FeWCl7 [Ama2]
functional: r2SCAN+rVV10
ρ: 3.45 g cm⁻³
ΔE vs. competing phases: 41 meV/atom
E_coh: 3.59 eV atom⁻¹

MgTiH4 [P4/mmm]
functional: r2SCAN
ρ: 2.64 g cm⁻³
ΔE vs. competing phases: 44 meV/atom
E_coh: 2.98 eV atom⁻¹
DOS at EF: 0.01 per eV per atom

ordered MnSe0.5S0.5 [P-6m2]
functional: r2SCAN
ρ: 4.99 g cm⁻³
ΔE vs. competing phases: 35 meV/atom
E_coh: 3.98 eV atom⁻¹

Ba2NdFeO5 [P21/m]
functional: r2SCAN+U
ρ: 5.94 g cm⁻³

ZnInPS [I212121]
functional: r2SCAN
ρ: 4.44 g cm⁻³
ΔE vs. competing phases: 66 meV/atom
E_coh: 3.17 eV atom⁻¹

Na3CuTe2 [Ibam]
functional: r2SCAN
ρ: 3.86 g cm⁻³
ΔE vs. competing phases: 121 meV/atom
E_coh: 2.69 eV atom⁻¹

Eu2IF3 [P-3m1]
functional: r2SCAN
ρ: 6.80 g cm⁻³
ΔE vs. competing phases: 33 meV/atom
E_coh: 4.91 eV atom⁻¹

AlB3O6 [C2221]
functional: PBE
ρ: 1.89 g cm⁻³
E_coh: 6.60 eV atom⁻¹

LiHo(CN2)2 [Pnma]
functional: r2SCAN+rVV10
ρ: 3.97 g cm⁻³

CrBe2 [P63/mmc], no spin
functional: r2SCAN
ρ: 4.47 g cm⁻³
E_coh: 3.84 eV atom⁻¹
DOS at EF: 0.363 per eV per atom
lab value: CrBe2 (P63/mmc): density = 4.245 g/cm³ (X-ray density)

Ni3UO6 [R-3]
functional: r2SCAN+rVV10
ρ: 7.50 g cm⁻³
E_coh: 5.77 eV atom⁻¹

TlYbI3 [Cmcm]
functional: PBE
ρ: 6.08 g cm⁻³
ΔE vs. competing phases: 16 meV/atom
E_coh: 2.70 eV atom⁻¹

Ca2Ir2Si [C2/c]
functional: PBE
ρ: 7.96 g cm⁻³
ΔE vs. competing phases: -80 meV/atom
E_coh: 5.33 eV atom⁻¹
DOS at EF: 0.25 per eV per atom

CrF3 [I4132]
functional: r2SCAN+U
ρ: 2.47 g cm⁻³
ΔE vs. competing phases: 103 meV/atom
lab value: CrF3 (R-3c): density = 3.8 g/cm³ (288 to 298 K)

Ta2ReAl [Fm-3m]
functional: r2SCAN
ρ: 14.64 g cm⁻³
ΔE vs. competing phases: 262 meV/atom
E_coh: 6.92 eV atom⁻¹
DOS at EF: 0.70 per eV per atom

RaI2 [Pnma]
functional: r2SCAN+rVV10
ρ: 5.99 g cm⁻³
ΔE vs. competing phases: -336 meV/atom
E_coh: 3.59 eV atom⁻¹
lab value: density = 5.83 g/cm³ (BaI2 type, orthorhombic, X-ray diffraction)

AcAsOSe2 [P21/m]
functional: r2SCAN
ρ: 6.30 g cm⁻³
ΔE vs. competing phases: 22 meV/atom
E_coh: 4.60 eV atom⁻¹

Ti5NbSb2 [P-4m2]
functional: PBE
ρ: 6.67 g cm⁻³
ΔE vs. competing phases: 3 meV/atom
E_coh: 5.21 eV atom⁻¹
DOS at EF: 1.68 per eV per atom

K3CuZn2As3 [P-62m]
functional: r2SCAN+rVV10
ρ: 3.90 g cm⁻³
ΔE vs. competing phases: 45 meV/atom
E_coh: 2.64 eV atom⁻¹
DOS at EF: 0.20 per eV per atom

chalcopyrite MnSiP2
functional: r2SCAN
ρ: 3.08 g cm⁻³
ΔE vs. competing phases: -21 meV/atom
E_coh: 4.06 eV atom⁻¹

LuCuTe2 [P63mc]
functional: r2SCAN
ρ: 7.48 g cm⁻³
E_coh: 4.15 eV atom⁻¹

Cr3ReO8 [P2/m]
functional: r2SCAN
ρ: 6.51 g cm⁻³
E_coh: 5.49 eV atom⁻¹
DOS at EF: 0.253 per eV per atom

Ba3Fe2F10 [I4/mmm]
functional: r2SCAN
ρ: 5.07 g cm⁻³
E_coh: 5.08 eV atom⁻¹

EuPtSn [Pnma]
functional: r2SCAN
ρ: 11.05 g cm⁻³
ΔE vs. competing phases: -78 meV/atom
E_coh: 4.73 eV atom⁻¹
DOS at EF: 0.68 per eV per atom